* Fe3TiO6 [R3]: DFT-r2SCAN E_form -2.11 eV/atom
* AcAlSi₂ [P3̄m1]: DFT-r2SCAN E_form -0.49 eV/atom
* Ni4CuAs2 [Pnnm], no spin: DFT-r2SCAN E_form -0.10 eV/atom
* FeTiSiO₅ [Cc]: DFT-r2SCAN E_form -2.71 eV/atom
* Fe3V3O10 [P-1]: r²SCAN+U E_form -2.08 eV/atom
* Li₅Ir₂Ga₂ [P3̄m1]: DFT-r2SCAN E_form -0.38 eV/atom
* Zr₂Si [Pnma]: DFT-r2SCAN E_form -0.70 eV/atom; vs expt.: Zr2Si (CuAl2 type, I4/mcm): formation enthalpy -50 kcal/mol (298 K)
* TlCN [P4/nmm]: DFT-HSE06 E_form 0.47 eV/atom
* Eu3Ga2O7 [I4/mmm]: DFT-r2SCAN E_form -2.75 eV/atom
* LiSn3 [Pm-3m]: DFT-r2SCAN E_form -0.05 eV/atom
* RaCa2Bi2 [Pnma]: r²SCAN+rVV10 E_form -1.00 eV/atom
* Li₆AsI₃ [P6₃mc]: r²SCAN+D4 E_form -1.12 eV/atom
* Rb₃Mn₂AuF₁₂ [Pmm2]: r²SCAN+U E_form -2.58 eV/atom
* W₂Si₂N₅ [P3m1]: DFT-PBE E_form -0.71 eV/atom
* NiNbS₂ [P6₃mc]: DFT-r2SCAN E_form -0.98 eV/atom
* Mn₂ReN₃ [P6₃/mmc]: DFT-r2SCAN E_form -0.40 eV/atom
* Sr₂NiIrO₆ [P4/m]: DFT-r2SCAN E_form -1.85 eV/atom
* TaNiGa [Cmcm]: r²SCAN+rVV10 E_form -0.40 eV/atom
* Li₃NiCo₄O₈ [R3̄m]: DFT-r2SCAN E_form -1.57 eV/atom
* AgTaTe₃ [Cmcm]: DFT-r2SCAN E_form -0.25 eV/atom
* Sr2FeN2 [I4/mmm]: DFT-r2SCAN E_form -0.61 eV/atom
* ScPd2Pb [Fm-3m]: DFT-PBE E_form -0.65 eV/atom
* (POCl3)(P4O9) [R3m]: r²SCAN+D4 E_form -1.80 eV/atom
* AgBiCl₆ [R3̄]: DFT-r2SCAN E_form -0.69 eV/atom